Simulation summary

Formula  Symmetry  Case  Functional  Remark  Result  experiment
Pt5Au  P4/mmm  -  DFT-PBEsol  -  C33 314.0 GPa; C44 65.52 GPa; Poisson's ratio (Hill) 0.397; speed of sound (longitudinal, polycrystalline) 4.016 km/s; transverse acoustic velocity vT in polycrystalline form 1.660 km/s; elastic Debye temperature θD 225.0 K  -
K2GeBr6  I4/m  -  DFT-r2SCAN  -  C33 21.82 GPa; C44 5.05 GPa; Poisson's ratio (Hill) 0.335; speed of sound (longitudinal, polycrystalline) 2.405 km/s; transverse acoustic velocity vT in polycrystalline form 1.197 km/s; elastic Debye temperature θD 127.0 K  -
Ir2Te  P63/mmc  -  DFT-HSE06  -  C33 302.1 GPa; C44 87.00 GPa; Poisson's ratio (Hill) 0.355; speed of sound (longitudinal, polycrystalline) 4.383 km/s; transverse acoustic velocity vT in polycrystalline form 2.075 km/s; elastic Debye temperature θD 263.8 K  -
CaInI3  R3m  -  DFT-HSE06  -  C33 18.53 GPa; C44 8.71 GPa; Poisson's ratio (Hill) 0.293; speed of sound (longitudinal, polycrystalline) 2.405 km/s; transverse acoustic velocity vT in polycrystalline form 1.301 km/s; elastic Debye temperature θD 118.7 K  -
Sc4ZrN5  I4/m  -  DFT-r2SCAN  -  C33 459.8 GPa; C44 177.6 GPa; Poisson's ratio (Hill) 0.191; speed of sound (longitudinal, polycrystalline) 9.633 km/s; transverse acoustic velocity vT in polycrystalline form 5.954 km/s; elastic Debye temperature θD 866.4 K  -
tetragonal germanium disulfide  I-42d  -  DFT-r2SCAN  -  C33 45.91 GPa; C44 28.33 GPa; Poisson's ratio (Hill) 0.223; speed of sound (longitudinal, polycrystalline) 3.821 km/s; transverse acoustic velocity vT in polycrystalline form 2.282 km/s; elastic Debye temperature θD 260.0 K  GeS2 (amorphous): Debye temperature 170 K (low-temperature limit)
Ga3Ir2Fe  P4/mmm  fixed FeCo2Ga3 cell  DFT-PBEsol  -  C33 599.8 GPa; C44 182.0 GPa; Poisson's ratio (Hill) 0.320; speed of sound (longitudinal, polycrystalline) 6.329 km/s; transverse acoustic velocity vT in polycrystalline form 3.256 km/s; elastic Debye temperature θD 481.3 K  -
NiCoZr2Si2  R-3m  -  DFT-PBEsol  -  C33 176.8 GPa; C44 62.07 GPa; Poisson's ratio (Hill) 0.365; speed of sound (longitudinal, polycrystalline) 5.824 km/s; transverse acoustic velocity vT in polycrystalline form 2.687 km/s; elastic Debye temperature θD 354.9 K  -
NiRbO6I  P312  -  DFT-r2SCAN  -  C33 64.46 GPa; C44 15.61 GPa; Poisson's ratio (Hill) 0.284; speed of sound (longitudinal, polycrystalline) 4.806 km/s; transverse acoustic velocity vT in polycrystalline form 2.639 km/s; elastic Debye temperature θD 353.1 K  -
CaTa2O6  P4/mmm  -  DFT-PBEsol  -  C33 472.1 GPa; C44 53.55 GPa; Poisson's ratio (Hill) 0.303; speed of sound (longitudinal, polycrystalline) 7.051 km/s; transverse acoustic velocity vT in polycrystalline form 3.746 km/s; elastic Debye temperature θD 524.3 K  -
Nb2WV2  R-3m  -  DFT-PBEsol  -  C33 258.1 GPa; C44 60.18 GPa; Poisson's ratio (Hill) 0.408; speed of sound (longitudinal, polycrystalline) 5.094 km/s; transverse acoustic velocity vT in polycrystalline form 2.010 km/s; elastic Debye temperature θD 273.4 K  -
BiLa2As  P4/mmm  -  DFT-PBEsol  -  C33 149.9 GPa; C44 21.37 GPa; Poisson's ratio (Hill) 0.261; speed of sound (longitudinal, polycrystalline) 3.823 km/s; transverse acoustic velocity vT in polycrystalline form 2.173 km/s; elastic Debye temperature θD 226.7 K  -
MgZrCd  P4/nmm  -  DFT-HSE06  -  C33 73.63 GPa; C44 61.10 GPa; speed of sound (longitudinal, polycrystalline) 4.307 km/s  -
ZrTiS2Se2  P-3m1  -  r2SCAN+rVV10  -  C33 40.25 GPa; C44 12.13 GPa; Poisson's ratio (Hill) 0.219  -
AlHf2O  P63/mmc  -  DFT-HSE06  -  C33 249.2 GPa; C44 114.5 GPa; Poisson's ratio (Hill) 0.238; speed of sound (longitudinal, polycrystalline) 5.243 km/s; transverse acoustic velocity vT in polycrystalline form 3.073 km/s; elastic Debye temperature θD 407.6 K  -
NiCr3N  P-4m2  -  DFT-r2SCAN  -  C33 483.2 GPa; C44 36.32 GPa; maximum phonon frequency at Γ (simulation cell) 759.7 cm⁻¹; Poisson's ratio (Hill) 0.365; speed of sound (longitudinal, polycrystalline) 7.325 km/s; transverse acoustic velocity vT in polycrystalline form 3.375 km/s  -
SrY3Mg4  P4/mmm  on the lattice of SrCa3Mg4  DFT-PBEsol  -  C33 34.52 GPa; C44 26.16 GPa; Poisson's ratio (Hill) 0.234; speed of sound (longitudinal, polycrystalline) 3.937 km/s; transverse acoustic velocity vT in polycrystalline form 2.320 km/s; elastic Debye temperature θD 242.4 K  -
Al2MnV  P4/mmm  -  DFT-r2SCAN  doubtful  C33 208.8 GPa; C44 124.7 GPa; Poisson's ratio (Hill) 0.220; speed of sound (longitudinal, polycrystalline) 7.139 km/s; transverse acoustic velocity vT in polycrystalline form 4.279 km/s; elastic Debye temperature θD 585.4 K  -
TiTa4Re5  P4/mmm  -  DFT-PBEsol  -  C33 494.5 GPa; C44 121.7 GPa; Poisson's ratio (Hill) 0.296; speed of sound (longitudinal, polycrystalline) 5.102 km/s; transverse acoustic velocity vT in polycrystalline form 2.745 km/s; elastic Debye temperature θD 364.2 K  -
CsCdIrCl6  P312  -  DFT-r2SCAN  -  C33 22.86 GPa; C44 6.66 GPa; Poisson's ratio (Hill) 0.331; speed of sound (longitudinal, polycrystalline) 2.789 km/s; transverse acoustic velocity vT in polycrystalline form 1.403 km/s; elastic Debye temperature θD 147.6 K  -
Y2Cu2O5  P42/m  -  DFT-PBEsol  -  C33 371.7 GPa; C44 31.23 GPa; Poisson's ratio (Hill) 0.352; speed of sound (longitudinal, polycrystalline) 6.137 km/s; transverse acoustic velocity vT in polycrystalline form 2.934 km/s; elastic Debye temperature θD 434.1 K  -
CrW4Nb5  P4/mmm  -  DFT-r2SCAN  -  C33 375.8 GPa; C44 38.19 GPa; Poisson's ratio (Hill) 0.380; speed of sound (longitudinal, polycrystalline) 5.006 km/s; transverse acoustic velocity vT in polycrystalline form 2.204 km/s; elastic Debye temperature θD 291.3 K  -
Nb3Ta4  P6/mmm  fixed Ta4V3 cell  DFT-HSE06  -  C33 520.0 GPa; C44 63.66 GPa; Poisson's ratio (Hill) 0.369; speed of sound (longitudinal, polycrystalline) 5.376 km/s; transverse acoustic velocity vT in polycrystalline form 2.447 km/s; elastic Debye temperature θD 325.4 K  -
CrMg3O6  R3  fixed Mg3MoO6 cell  DFT-PBEsol  -  C33 137.7 GPa; C44 18.06 GPa; Poisson's ratio (Hill) 0.281; speed of sound (longitudinal, polycrystalline) 5.812 km/s; transverse acoustic velocity vT in polycrystalline form 3.210 km/s; elastic Debye temperature θD 487.0 K  -